Computed values

Cl incorporated on the I sublattice (ClI) (site 2 of 3) in La6Ge3I5 (P-1) (on 1 of 10 sublattice sites) was studied in r2SCAN+D3(BJ)-ATM, where its electronic density of states near the Fermi level (within about 0.4 eV) equals 0.247 states/eV per atom.
La2Rh(11-20) surface (R-3m) (4.2-Å-thick slab) was studied in DFT-PBEsol, where its surface energy γ equals 1.03 J m-2.
Within DFT-r2SCAN, Sc6AlN7(001) surface (C2/m) (13.8-Å-thick slab) is found to have a CBM depth below vacuum of 2.93 eV.
Within HSE12s, a thin (100)-oriented layer of FePt2Ni8 (approximately 12 Å thick, indexed in the ordered unit cell, with Pd on the outermost Pt sites) is found to have a magnetization M of 1.04 μB/atom.
Within HSE12, ordered Hg0.4Zn0.6Se0.6Te0.4(11-20) surface (R3m) (6.3-Å-thick slab) is found to have a CBM depth below vacuum of 3.69 eV.
wolframite-type ScTaO4 (P2/c) was studied in vdW-DF-cx, where its calculated Eg (direct) equals 4.140 eV.
A neutral Pt-on-S antisite defect (PtS) (site 2 of 8) in PtTiNb2S8 (P3m1) (36-site supercell) was studied in DFT-PBEsol, where its electronic density of states near the Fermi level (within about 0.4 eV) equals 0.396 states/eV per atom.
A sheet of InAt3 (C2/m) (2 layers) was studied in DFT (LDA) (remark: doubtful), where its hole effective mass mh* harmonically averaged over directions equals 0.534 m₀.
Within r2SCAN+SOC, ZrCuGa(100) surface (Pnma) (9.7-Å-thick slab) is found to have an electronic density of states near the Fermi level (within about 0.2 eV) of 0.863 states/eV per atom.
Sb incorporated on the Bi sublattice (SbBi) (8-fold site) in CaCuBi2 (P4/nmm) (on 1 of 16 sublattice sites) was studied in HSEsol (remark: doubtful), where its electronic density of states near the Fermi level (within about 0.4 eV) equals 0.364 states/eV per atom.
A neutral vacancy on the Se sublattice (VSe) (site 4 of 6) in TiHfTaSe6 (P3m1) (36-site supercell) was studied in r2SCAN+D3(BJ), where its electronic density of states near the Fermi level (within about 0.4 eV) equals 0.282 states/eV per atom.
The (11-20) surface of MgLaPdAg (R3m) (7.0 Å film) was studied in DFT-r2SCAN, where its surface energy γ equals 0.95 J m-2.